Formula & Case & Theory & Remark & Result \\
\hline
SiO$_2$ on Si$_{0.75}$Ge$_{0.25}$(110) with the in-plane lattice parameter of the Si$_{0.75}$Ge$_{0.25}$ fixed to that of Si & Si dangling bond (backed by three Si, a centre of the Pb family) near the interface, 0.9 Å into the Si0.75Ge0.25 from interface 1, total charge 0, reaction: Si-H + HF → Si-F + H2 & r2SCAN+rVV10 + transition-state theory with a kT/h prefactor & one path at one site in one model; not checked against measurements & log10 of the zero-point-corrected forward rate per second (at 125 °C) -6.1; log10 of the zero-point-corrected forward rate per second (at 400 °C) 1.9; log10 of the zero-point-corrected reverse rate per second (at 125 °C) -14.3; log10 of the zero-point-corrected reverse rate per second (at 400 °C) -2.9 \\
ordinary Si–O bond near the interface between the SiO$_2$ film and the polar surfaces of GaN & 1.4 Å into the amorphous SiO2 from interface 2, the N face, (000-1), of GaN against SiO2, total charge 0, reaction: Si-O + H2 → Si-H + H-O & r2SCAN + transition-state theory with a kT/h prefactor & one path at one site in one model; the bonds that change differ from those named; may include a change elsewhere in the stack; not checked against measurements & log10 of the zero-point-corrected forward rate per second (at 125 °C) -26.5; log10 of the zero-point-corrected forward rate per second (at 400 °C) -10.2; log10 of the zero-point-corrected reverse rate per second (at 125 °C) -1.9; log10 of the zero-point-corrected reverse rate per second (at 400 °C) 4.4 \\
SiO$_2$ on Si$_{0.5}$Ge$_{0.5}$(001) with the in-plane lattice parameter of the Si$_{0.5}$Ge$_{0.5}$ fixed to that of Si & Si dangling bond (backed by two Si and one Ge, a centre of the Pb family) near the interface, 0.9 Å into the Si0.5Ge0.5 from interface 1, total charge 0, reaction: Si-H → H in one of that atom's back bonds & RPBE + transition-state theory with a kT/h prefactor & one path at one site in one model; the same calculation in HSE06 missed its lab check & log10 of the zero-point-corrected forward rate per second (at 125 °C) -7.1; log10 of the zero-point-corrected forward rate per second (at 400 °C) 1.3 \\
regular Hf-O bond near the o-HfO$_2$(100)/a-SiO$_2$ interface & 0.6 Å into the orthorhombic HfO2 from interface 1, total charge 0, reaction: Hf-O + HF → Hf-F + H-O & HISS + transition-state theory with a kT/h prefactor & one path at one site in one model; not checked against measurements & log10 of the zero-point-corrected forward rate per second (at 125 °C) 8.8; log10 of the zero-point-corrected forward rate per second (at 400 °C) 10.7; log10 of the zero-point-corrected reverse rate per second (at 125 °C) 5.2; log10 of the zero-point-corrected reverse rate per second (at 400 °C) 8.6 \\